Computed values

1. AlInGaTe3 (C2/m): DFT (PBEsol) atomic volume 26.0 Å3/atom
2. Fe2RuSn3 (Imma, no. 74): DFT (PBEsol) atomic volume 18.0 Å3/atom
3. Sr3CoC3PN2 (Pm, no. 6): DFT (PBEsol) atomic volume 18.6 Å3/atom
4. NbNi2Cu (Pmmn, no. 59): PET-OMat-S (machine-learned potential) atomic volume 12.7 Å3/atom